Q: What does DFT-r2SCAN give for Bi2MoO6 in Cmce?
A: The net magnetization is 0.00 μB/atom.

Task: estimate the r2SCANh result for AgCdAlTe3 (silver cadmium aluminum telluride) in Cc, #9.
Answer: theoretical bandgap energy 1.57 eV

Q: What does DFT-r2SCAN give for Y4Ti3SnO14 in R-3m?
A: The bulk modulus K is 198 GPa.

Q: What does r2SCAN+rVV10 give for Cs2SnTe5 in I4/mcm?
A: The mean atomic volume is 39.5 Å^3/atom.

Task: estimate the DFT-r2SCAN result for rhombohedral Y2Fe17 in R-3m.
Answer: volumetric mass density 7.16 g/cm3, energy above the lowest-energy combination of other phases 12 meV/atom, E_coh 4.61 eV/atom and Fermi-level density of states 0.49 per eV per atom
Experiment gives Y2Fe17 (Th2Ni17 type, P63/mmc) a density of 7.266 g/cm³ (X-ray density).

Task: estimate the DFT-HSE06 result for Y4Ga2O9 in P21/c.
Answer: theoretical minimum vertical gap between the valence and conduction bands 5.35 eV and theoretical energy gap including spin-orbit interaction 5.35 eV

Q: What does Boltzmann equation in the hybrid HSE06 give for Ag2GaAlO4 (silver gallium aluminum oxide) in P-3m1, #164?
A: The coherence fraction κC/κL at 300 K (HSE06, BTE) is 1.06 %, the κL,max/κL,min at 300 K (HSE06, BTE) is 1.01, the smallest principal value of the HSE06 BTE lattice thermal conductivity tensor at 300 K is 25.87 W/(m K), the phonon ⟨Γ/ω⟩ at 300 K (HSE06, BTE) is 1.21 % and the κl,avg (HSE06, T = 300 K) is 25.93 W/(m K).

Q: What does PBEsol+DMFT at 600 K give for Ba2LaMn2O7 (barium lanthanum manganese oxide) in I4/mmm, #139?
A: The relative change in resistivity for a tenfold reduction in the assumed scattering rate is 7 %, the electronic contribution to the thermal conductivity of the paramagnetic phase at 600 K (DMFT) is 1.4 W/(m K) and the paramagnetic-state power factor at 600 K from dynamical mean-field theory is 0.0 μW/(cm K²).